compound, system, functional, remark, quadrupole coupling C_Q of ¹¹⁵In [MHz], field-gradient asymmetry η
a-In–Ga–Zn–O with cation ratio In:Ga:Zn = 3:1:2, "In atom (with a share of the trapped electrons; neighbours O at 2.12, 2.14, 2.30 and 2.37 Å; nearest metal In at 2.87 Å; 1.69 Å from the defect) at an O vacancy holding one H (charge -1; as H on metal; the missing O was bonded to 2 In and 2 Zn; nearest metals In at 1.3 Å, In at 1.7 Å, In at 2.8 Å, Zn at 3.8 Å and Ga at 3.8 Å)", HSE06 on r2SCAN geometries, "such values missed their lab check, which had only other elements; a learned potential made the glass; metals trap two of the electrons, and in HSE06 such forms are almost never as stable as charge +1", 393, 0.49
amorphous InGaZnO4 (cooled at 3 K/ps), "In atom (bonded to 6 O; 2.58 Å from the defect) at interstitial H (charge +1; as a hydroxyl; nearest metals In at 2.6 Å, Zn at 2.6 Å, In at 2.6 Å, Ga at 2.7 Å and Zn at 2.9 Å)", r2SCAN, "such values missed their lab check, which had only other elements; a learned potential made the glass; includes a lasting rearrangement of the glass", 221, 0.84